DFT (r2SCAN) run on diamond (C), interstitial Fe atom, net charge: -1, unpaired electrons: 1 (remark: rough, as its spin state depends on the k-points) finished: nearest-neighbor Fe–C distance = 1.69 Å, Fe–C stretching force constant for the nearest C atom = 35.8 eV/Å², Fe–C distance (2nd to 3rd nearest C atoms) = 1.81 Å, radial force constant kr between Fe and each of the 2nd to 3rd closest neighbouring C atoms = 19.9 eV/Å², d(Fe–C) for the 4th nearest C atom = 1.81 Å, bond-stretching force constant k between Fe and its 4th closest C atom = 21.2 eV/Å²
hybrid DFT (HSE06) run on 4H-SiC [P63mc], Fe on C's site, 4H polytype, quasi-cubic (k) C site, charge +2, 2 unpaired electrons, Fe relaxed off the site (remark: from a small supercell, whose images affect the defect strongly) finished: Fe–C distance for the 2nd to 3rd nearest C atoms among the neighbors of Fe and of its initial site = 2.34 Å, k_stretch(Fe–C) for the 2nd–3rd nearest C neighbouring Fe or its starting site = 1.6 eV/Å², interatomic distance between Fe and the 4th nearest of the silicon atoms neighboring it or its starting position = 2.75 Å, stretching constant k(Fe–Si) for the 4th nearest Si among atoms neighboring Fe or its starting site = -0.2 eV/Å²